First-principles data

Crystal  System  Theory  Remark  Calculated mean energy of the majority-spin Mo d level in the gap (above the valence band edge) [eV]  Calculated bottom of the majority-spin Mo d level in the gap (above the valence band edge) [eV]  Calculated top of the majority-spin Mo d level in the gap (above the valence band edge) [eV]  Filling of the majority-spin Mo d level in the gap [%]  Share on Mo of the majority-spin Mo d level in the gap [%]
In2O3:Mo (Ia-3, [Mo] = 9.5×10²⁰ cm⁻³, 3.12% of In sites)  periodic array of neutral dopants, site beside 6 O, at the undoped r2SCAN lattice, site symmetry -3, no spin-orbit coupling  HSE06 on r2SCAN geometries  not checked against measurements; another form is close in energy, and other methods may prefer it  2.43  2.35  2.47  100  78